W-Ir compound WIr7 (Fm-3m) / SevenNet-0 (machine-learned potential) / wavenumber of the lowest-lying optical phonon at the Brillouin zone centre (negative if imaginary): -49.58 cm⁻¹
CuInSn (P63mc), on the lattice of AuInSn / r2SCAN / room-temperature resistivity: 33.1 μΩ cm
VFe4AlSi2 (R-3m) / PET-OMat-S (machine-learned potential) (remark: without LO-TO splitting) / highest optical phonon frequency at Γ: 376 cm⁻¹
BaRu2Sn (R-3m) / SCAN+rVV10 / total magnetic moment per atom: 0.37 μB/atom
Cs3RbBr8 (Cm) / HSE06 / calculated bandgap energy: 3.08 eV
scandium rhodium indium silicide Sc3RhIn3Si2 (P-62m) / r2SCAN / room-temperature resistivity: 35.7 μΩ cm
Sn2Ge4SeTe5 (P3m1) / PBEsol / Voigt–Reuss–Hill shear modulus: 28.50 GPa / modulus of elasticity (Hill average): 69.98 GPa / single-crystal elastic constant C11: 96.63 GPa / single-crystal elastic constant C12: 19.63 GPa / single-crystal elastic constant C13: 27.44 GPa
Cu-Ni-Co compound Cu2NiCo (P4/mmm) / r²SCAN-L / N(E) within ~0.2 eV of E_F: 1.151 states/eV per atom / mean magnitude of the group velocity on the Fermi surface: 2.299 10⁵ m/s / spin polarization near the Fermi level: -71.49 % / maximum atom-resolved spin moment: 1.807 Bohr magnetons
PtSiS3 (C2/m) / PBEsol (remark: doubtful: it includes the strain energy of another functional's geometry) / E_form: -0.56 eV/atom
Ti2TaMo3 (Pm) / PBEsol / average volume per atom: 15.8 Å3/atom
Ga2BN2P (Imm2) / SCAN / calculated bandgap energy: 1.62 eV
InAlB2N4 (I-42m) / r2SCAN / static relative permittivity: 15.2